Simulation summary

Nb12MoAl3 in Pmmm was studied in DFT-r2SCAN, where its Nb 4d electron count per atom (filled states) equals 4.3, its occupied Nb 4d band centre relative to EF equals -1.85 eV, its Mo 4d electron count per atom (filled states) equals 5.2, its occupied Mo 4d band centre relative to EF equals -1.96 eV, its Al 3p electron count per atom (filled states) equals 2.2 and its occupied Al 3p band centre relative to EF equals -2.44 eV. PdSbO4 in Pnc2 was studied in DFT-r2SCAN, where its Pd 4d electron count per atom (filled states) equals 8.1, its occupied Pd 4d band centre relative to EF equals -3.59 eV, its Sb 5s electron count per atom (filled states) equals 0.7, its occupied Sb 5s band centre relative to EF equals -9.72 eV, its Sb 5p electron count per atom (filled states) equals 1.1 and its occupied Sb 5p band centre relative to EF equals -6.50 eV. Within DFT-r2SCAN, MgIn2TiO6 in R3 is found to have an In 5s electron count per atom (filled states) of 0.5, an occupied In 5s band centre relative to the VBM of -4.67 eV, an In 5p electron count per atom (filled states) of 0.7, an occupied In 5p band centre relative to the VBM of -3.02 eV, a Ti 3d electron count per atom (filled states) of 1.9 and an occupied Ti 3d band centre relative to the VBM of -2.92 eV. Hf3Fe2In3 in P-62m was studied in DFT-r2SCAN, where its Hf 5d electron count per atom (filled states) equals 3.2, its occupied Hf 5d band centre relative to EF equals -2.14 eV, its Fe 3d electron count per atom (filled states) equals 6.8, its occupied Fe 3d band centre relative to EF equals -2.12 eV, its In 5s electron count per atom (filled states) equals 1.0 and its occupied In 5s band centre relative to EF equals -6.38 eV. MgGaSn in P-1 was studied in DFT-r2SCAN, where its Ga 4s electron count per atom (filled states) equals 1.4, its occupied Ga 4s band centre relative to EF equals -6.30 eV, its Ga 4p electron count per atom (filled states) equals 2.6, its occupied Ga 4p band centre relative to EF equals -3.31 eV, its Sn 5s electron count per atom (filled states) equals 1.5 and its occupied Sn 5s band centre relative to EF equals -7.15 eV. ordered Hg0.5Cd0.5Te in Cm was studied in r²SCAN+rVV10, where its Hg 5d electron count per atom (filled states) equals 10, its occupied Hg 5d band centre relative to the VBM equals -6.85 eV, its Cd 4d electron count per atom (filled states) equals 10, its occupied Cd 4d band centre relative to the VBM equals -8.55 eV, its Te 5s electron count per atom (filled states) equals 1.9 and its occupied Te 5s band centre relative to the VBM equals -11.12 eV. SrAg6Sb2 in P4/mmm was studied in DFT-r2SCAN, where its Ag 4d electron count per atom (filled states) equals 9.9, its occupied Ag 4d band centre relative to EF equals -4.80 eV, its Sb 5s electron count per atom (filled states) equals 1.8, its occupied Sb 5s band centre relative to EF equals -9.46 eV, its Sb 5p electron count per atom (filled states) equals 4.2 and its occupied Sb 5p band centre relative to EF equals -2.82 eV. CrFe2 in I4/mmm was studied in DFT-r2SCAN, where its Cr 3d electron count per atom (filled states) equals 5.2, its occupied Cr 3d band centre relative to EF equals -2.43 eV, its Fe 3d electron count per atom (filled states) equals 6.7 and its occupied Fe 3d band centre relative to EF equals -3.05 eV. Sr2CuAs2 in C2/m was studied in r²SCAN+rVV10, where its Cu 3d electron count per atom (filled states) equals 9.8, its occupied Cu 3d band centre relative to EF equals -3.71 eV, its As 4s electron count per atom (filled states) equals 1.7, its occupied As 4s band centre relative to EF equals -11.10 eV, its As 4p electron count per atom (filled states) equals 4.5 and its occupied As 4p band centre relative to EF equals -3.00 eV. Within DFT-r2SCAN, Hf6ZnIn in P4/mmm is found to have a Hf 5d electron count per atom (filled states) of 3.2, an occupied Hf 5d band centre relative to EF of -1.60 eV, a Zn 3d electron count per atom (filled states) of 9.9, an occupied Zn 3d band centre relative to EF of -6.94 eV, an In 5s electron count per atom (filled states) of 1.0 and an occupied In 5s band centre relative to EF of -6.56 eV. Within DFT-r2SCAN, Ca4PdAu2 in R-3m is found to have a Pd 4d electron count per atom (filled states) of 9.7, an occupied Pd 4d band centre relative to EF of -2.83 eV, an Au 5d electron count per atom (filled states) of 9.8 and an occupied Au 5d band centre relative to EF of -4.98 eV. Cs2EuP4O12 in I-4 was studied in DFT-r2SCAN, where its Cs 5p electron count per atom (filled states) equals 5.9, its occupied Cs 5p band centre relative to the VBM equals -10.46 eV, its Eu 5d electron count per atom (filled states) equals 0.7, its occupied Eu 5d band centre relative to the VBM equals -8.18 eV, its Eu 4f electron count per atom (filled states) equals 7.0 and its occupied Eu 4f band centre relative to the VBM equals -0.06 eV. LaY6Pd3 in Cmc2_1 was studied in DFT-r2SCAN, where its Pd 4d electron count per atom (filled states) equals 9.2 and its occupied Pd 4d band centre relative to EF equals -3.69 eV. Within DFT-r2SCAN, Mg4IrAg in C2/m is found to have an Ir 5d electron count per atom (filled states) of 8.7, an occupied Ir 5d band centre relative to EF of -2.32 eV, an Ag 4d electron count per atom (filled states) of 9.9 and an occupied Ag 4d band centre relative to EF of -5.40 eV. YPd2In2 in P4/nmm was studied in DFT-r2SCAN, where its Y 4d electron count per atom (filled states) equals 1.8, its occupied Y 4d band centre relative to EF equals -2.24 eV, its Pd 4d electron count per atom (filled states) equals 9.3, its occupied Pd 4d band centre relative to EF equals -3.21 eV, its In 5s electron count per atom (filled states) equals 1.1 and its occupied In 5s band centre relative to EF equals -6.02 eV. Within DFT-r2SCAN, Sc3CoCu2 in Cmmm is found to have a Sc 3d electron count per atom (filled states) of 2.0, an occupied Sc 3d band centre relative to EF of -1.85 eV, a Co 3d electron count per atom (filled states) of 7.9, an occupied Co 3d band centre relative to EF of -1.92 eV, a Cu 3d electron count per atom (filled states) of 9.7 and an occupied Cu 3d band centre relative to EF of -3.36 eV.